First-principles data

Formula  System  Functional  Remark  Result
Ir(100) slab, initially bare, with S surface coverage of 13.6 atoms per square nanometre  reaction H2S(g) → S(surface) + H2(g), 1.18 nm² surface cell  rev-vdW-DF2//r²SCAN+rVV10  r2SCAN+rVV10 missed its lab check; a rebuilt layer, which a real surface needn't reach  integral reaction energy at this coverage, averaged from zero coverage -1.15 eV
Rh(100) slab, initially bare, with Cl surface coverage of 3.5 atoms per square nanometre  reaction HCl(g) → Cl(surface) + 1/2 H2(g), 1.15 nm² surface cell  r²SCAN+rVV10  this method missed its lab check; its electronic state is in doubt  integral reaction energy at this coverage, averaged from zero coverage -1.76 eV
rearranged, initially bare m-ZrO2(001) slab with O replaced at an areal density of 8.4 nm⁻² by 2 F per O  reaction O(surface) + 2 HF(g) → 2 F(surface) + H2O(g), 1.07 nm² surface cell  HSE06//r²SCAN+rVV10  not checked against measurements; a rebuilt layer, which a real surface needn't reach  integral reaction energy at this coverage, averaged from zero coverage -1.82 eV; mean differential reaction energy over the coverage step from 5.6 per nm² to this coverage -1.18 eV
I adsorbed on clean Si(111)-2×2 (adatom and rest-atom structure), 10.4 atoms/nm²  reaction I(g) → I(surface), 1.53 nm² surface cell  RPBE//r²SCAN+rVV10  r2SCAN+rVV10 missed its lab check on metals; a rebuilt layer, which a real surface needn't reach  integral reaction energy at this coverage, averaged from zero coverage -1.78 eV
amorphous HfO2 with 6.7 OH per nm², after adsorbing 0.8 HF per nm²  reaction HF(g) → HF(surface, split or whole), 1.20 nm² cell  RPBE//r²SCAN+rVV10  not checked against measurements; a rebuilt layer, which a real surface needn't reach; one patch of a glass that a learned potential made  integral reaction energy at this coverage, averaged from zero coverage -0.59 eV
ZrN(100) + 7.2 F/nm² (adsorbed on the bare surface)  reaction HF(g) → F(surface) + 1/2 H2(g), 0.84 nm² surface cell  r²SCAN+rVV10  not checked against measurements  integral reaction energy at this coverage, averaged from zero coverage -2.18 eV
HfN(100) + 7.4 F/nm² (adsorbed on the bare surface)  reaction HF(g) → F(surface) + 1/2 H2(g), 0.81 nm² surface cell  rev-vdW-DF2//r²SCAN+rVV10  not checked against measurements; r2SCAN+rVV10's magnetism here may be an artefact  integral reaction energy at this coverage, averaged from zero coverage -2.24 eV
Au(111) slab, initially bare, with O surface coverage of 4.6 atoms per square nanometre  reaction 1/2 O2(g) → O(surface), 0.87 nm² surface cell  rev-vdW-DF2//r²SCAN+rVV10  r2SCAN+rVV10 missed its lab check; a rebuilt layer, which a real surface needn't reach  integral reaction energy at this coverage, averaged from zero coverage -0.08 eV; mean differential reaction energy over the coverage step from 3.4 per nm² to this coverage 0.00 eV
Cl-capped Ge(100)-(2×1) dimer surface, one Cl per dimer atom, after F substitution of 6.3 Cl per square nanometre  reaction Cl(surface) + HF(g) → F(surface) + HCl(g), 1.28 nm² surface cell  r²SCAN+rVV10  this method missed its lab check on metals  integral reaction energy at this coverage, averaged from zero coverage 0.34 eV; mean differential reaction energy over the coverage step from 4.7 per nm² to this coverage 0.35 eV
initially bare Ru(10-10), after adsorbing 2.2 N per nm²  reaction 1/2 N2(g) → N(surface), 0.92 nm² cell  RPBE//r²SCAN+rVV10  r2SCAN+rVV10 missed its lab check; r2SCAN+rVV10's magnetism here may be an artefact  integral reaction energy at this coverage, averaged from zero coverage -0.31 eV; mean differential reaction energy over the coverage step from 1.1 per nm² to this coverage -0.33 eV
O/4H-SiC(11-20) at 22.4 O per nm², starting from the bare surface  reaction O(g) → O(surface), 1.07 nm² surface cell  rev-vdW-DF2//r²SCAN+rVV10  r2SCAN+rVV10 missed its lab check on metals; a lower structure may exist; a rebuilt layer, which a real surface needn't reach  integral reaction energy at this coverage, averaged from zero coverage -6.59 eV